Simulation summary

1. ordered ZrSn0.5Si0.5Te (space group P-4m2), Ta substituting for Zr, 1 of 8 replaced: r2SCAN calculated energy gap between occupied and unoccupied states 0.000 eV
2. Sb6S2Te7 (space group P-1): r2SCAN+D3(BJ) calculated energy gap between occupied and unoccupied states 0.000 eV
3. ordered Cd0.75Hg0.25Se0.75Te0.25 (space group P3m1), Sb substituting for Cd (site 1 of 3), 8.33% Sb substitution: PBEsol calculated energy gap between occupied and unoccupied states 0.000 eV
4. ordered NbAs0.25P0.75 (space group Pm), Se substituting for As (site 2 of 2), 1 of 4 replaced: AM05 calculated energy gap between occupied and unoccupied states 0.000 eV
5. Sn3Ge4Se2Te5 (space group Cm), Sb substituting for Ge (site 1 of 4), 25% Sb substitution: BEEF-vdW calculated energy gap between occupied and unoccupied states 0.000 eV
6. Mn2Cr3FeO8 (space group R-3m), neutral O-site vacancy (next to 3 Cr and 1 Mn), supercell size: 28 atoms: HSE06 calculated energy gap between occupied and unoccupied states 1.419 eV, total magnetization of the cell 8 Bohr magnetons, largest atomic spin magnetic moment 4.265 Bohr magnetons
7. Cd3STe2 (space group P1): optB88-vdW calculated energy gap between occupied and unoccupied states 0.134 eV
8. Nb2Mn3Ir (space group P6_3/mmc): r2SCAN+rVV10 calculated energy gap between occupied and unoccupied states 0.000 eV